Simulation summary

crystal, system, functional, remark, attacked-B Bader charge [e], leaving O Bader charge [e], q_Bader(S of the molecule) [e], q_Bader(transferred H) [e]
BPSG with an atomic ratio B:P:Si = 3:2:14 (modeled as Si28B6P4O75), "reaction B-O + H2S → B-SH + H-O of one molecule with one B-O bond, reactant complex at one typical site, bond length 1.35 Å, attacked B bound to 3 O, leaving O bound to 1 B and 1 Si with a bond angle of 142°", r2SCAN+rVV10, the glass is a bond-switching model, 2.43, -1.62, 0.13, -0.06